M'-lutetium tantalate (P2/c), W-on-Ta substitution
functional: r²SCAN with HSE06 band edges
zero phonon line (hole capture at charge 0): 3.96 eV
relaxation energy (hole capture at charge 0): 0.86 eV
mean phonon energy (hole capture at charge 0): 82 meV
emission peak if radiative (hole capture at charge 0): 3.10 eV
emission width at 300 K (hole capture at charge 0): 0.65 eV

Ba$_2$MgPt (P3m1)
functional: r²SCAN+rVV10
plasma frequency: 0.83 eV
rms Fermi velocity: 2.88 ×10⁵ m/s
resistivity times mean free path: 225 ×10⁻¹⁶ Ω m²
lowest plasma frequency: 0.76 eV
highest plasma frequency: 0.86 eV
resistivity times mean free path along best axis: 216 ×10⁻¹⁶ Ω m²

Ra$_3$Ir(CN)$_3$ (P6$_3$/m)
functional: DFT (r2SCAN)
field gradient Vzz (Ir): 32.8 ×10²¹ V/m²
field gradient's asymmetry (Ir): 0.00
quadrupole coupling size (Ir): 648 MHz
highest NQR line (Ir): 324 MHz

Bi$_3$SbTe$_6$ (R-3m)
functional: HSE06 with spin–orbit coupling
undoped Seebeck coefficient (a, 900 K): -12 μV/K

Li$_2$HgSI$_2$ (Cmc2$_1$)
functional: r²SCAN+rVV10
quadrupole coupling size (Hg): 616 MHz
highest NQR line (Hg): 308 MHz

La$_7$AuBr$_{12}$ (P-1)
functional: r²SCAN+rVV10
field gradient Vzz (Au): 24.4 ×10²¹ V/m²
field gradient's asymmetry (Au): 0.11
quadrupole coupling size (Au): 322 MHz
highest NQR line (Au): 161 MHz

tetragonal BiAl2Se4 (P4/nnc, No. 126)
functional: HSE06 with spin–orbit coupling
undoped carriers of each sign (900 K): 1.8e+15 per cm³

Sr$_3$SiO (Imma)
functional: r²SCAN+rVV10 and r²SCAN
electron polaron mass: 0.18 m_e
hole polaron mass: 0.18 m_e